Simulation summary

Compound; Symmetry; Case; Functional; Remark; Result
Y2RhSi2; #12; As as a dilute alloying solute; DFT (r2SCAN); "it replaces Si; with a chemical potential of -1.41 eV for the replaced atom"; enthalpy of dissolution of the solute from its elemental form -2.28 eV
NiSi2 (nickel disilicide); #225; Al as a dilute alloying solute; DFT (r2SCAN); "it replaces Si; with a chemical potential of -0.1 eV for the replaced atom"; enthalpy of dissolution of the solute from its elemental form -1.03 eV
Co3B (tricobalt boride); #62; Si as a dilute alloying solute; DFT (r2SCAN); "it replaces Co; with a chemical potential of 0.0 eV for the replaced atom"; enthalpy of dissolution of the solute from its elemental form -0.11 eV
half-Heusler ZrNiBi; -; Fe as a dilute alloying solute; DFT (r2SCAN); "it replaces Bi; with a chemical potential of -0.38 eV for the replaced atom"; enthalpy of dissolution of the solute from its elemental form -1.28 eV
B2 cobalt aluminide; #221; Mn as a dilute alloying solute; DFT (r2SCAN); "it replaces Al; with a chemical potential of -1.07 eV for the replaced atom"; enthalpy of dissolution of the solute from its elemental form 0.02 eV
CaGaN; P4/nmm; dilute Al solute; DFT (r2SCAN); "it replaces Ga; with a chemical potential of -0.5 eV for the replaced atom"; enthalpy of dissolution of the solute from its elemental form -0.76 eV
Ti4BN2; Cmcm; dilute Si solute; DFT (r2SCAN); "it replaces B; with a chemical potential of -1.49 eV for the replaced atom"; enthalpy of dissolution of the solute from its elemental form -1.09 eV
L10 iron platinum; -; Ir as a dilute alloying solute; DFT (r2SCAN); "it replaces Pt; with a chemical potential of -0.61 eV for the replaced atom"; enthalpy of dissolution of the solute from its elemental form 0.02 eV
rhombohedral Sb; R-3m; dilute Ti solute; r2SCAN+rVV10; it replaces Sb; "enthalpy of dissolution of the solute from its elemental form 0.68 eV; enthalpy of solution at saturation 2.03 eV; relaxation volume ΔV_rel -16.3 Å³ per solute atom; magnetic moment m of the solute 1.2 μ_B"
ScV2Al20; Fd-3m; dilute Ta solute; DFT (r2SCAN); "it replaces Al; with a chemical potential of 0.0 eV for the replaced atom"; enthalpy of dissolution of the solute from its elemental form -1.35 eV
Ni2Ta9S6; #189; Cu as a dilute alloying solute; DFT (r2SCAN); "it replaces Ni; with a chemical potential of -0.58 eV for the replaced atom"; enthalpy of dissolution of the solute from its elemental form 0.18 eV
CaNi4Sn2; #140; Sc as a dilute alloying solute; DFT (r2SCAN); "it replaces Ca; with a chemical potential of -1.14 eV for the replaced atom"; enthalpy of dissolution of the solute from its elemental form -0.97 eV
B2 ruthenium aluminide; -; Si as a dilute alloying solute; DFT (r2SCAN); "it replaces Al; with a chemical potential of -1.42 eV for the replaced atom"; enthalpy of dissolution of the solute from its elemental form -1.81 eV
Ta5B6; #65; dilute Mg substituting for Ta; DFT (r2SCAN); with a chemical potential of -1.31 eV for the replaced atom; enthalpy of dissolution of the solute from its elemental form 0.07 eV
ZrFe4P2; #136; Y as a dilute alloying solute; DFT (r2SCAN); "it replaces Zr; with a chemical potential of -2.09 eV for the replaced atom"; enthalpy of dissolution of the solute from its elemental form -2.13 eV
Co2B; I4/mcm; dilute V solute on Co's site; DFT (r2SCAN); with a chemical potential of 0.0 eV for the replaced atom; enthalpy of dissolution of the solute from its elemental form -0.44 eV
NiPdGe; P4/nmm; dilute P solute; DFT (r2SCAN); "it replaces Ge; with a chemical potential of -1.06 eV for the replaced atom"; enthalpy of dissolution of the solute from its elemental form -1.26 eV
D024 TiPd3; -; Si as a dilute alloying solute; DFT (r2SCAN); "it replaces Ti; with a chemical potential of -2.16 eV for the replaced atom"; enthalpy of dissolution of the solute from its elemental form -1.05 eV
MoCoB; #62; dilute O substituting for B; DFT (r2SCAN); with a chemical potential of -1.15 eV for the replaced atom; enthalpy of dissolution of the solute from its elemental form -0.11 eV
Hf3Cu4Si2; #189; In as a dilute alloying solute; DFT (r2SCAN); "it replaces Cu; with a chemical potential of -0.13 eV for the replaced atom"; enthalpy of dissolution of the solute from its elemental form 0.51 eV
Zr2Fe3Si; #194; Ga as a dilute alloying solute; DFT (r2SCAN); "it replaces Si; with a chemical potential of -1.6 eV for the replaced atom"; enthalpy of dissolution of the solute from its elemental form -0.80 eV
In4Sb3As; #215; V as a dilute alloying solute; r2SCAN+rVV10; "it replaces In; with a chemical potential of -0.4 eV for the replaced atom"; enthalpy of dissolution of the solute from its elemental form 0.55 eV
Tm6Cu16Al7; #225; Se as a dilute alloying solute; DFT (r2SCAN); "it replaces Al; with a chemical potential of -0.89 eV for the replaced atom"; enthalpy of dissolution of the solute from its elemental form -1.03 eV
Mg5Pd2; #194; Mn as a dilute alloying solute; DFT (r2SCAN); "it replaces Mg; with a chemical potential of -0.11 eV for the replaced atom"; enthalpy of dissolution of the solute from its elemental form 0.20 eV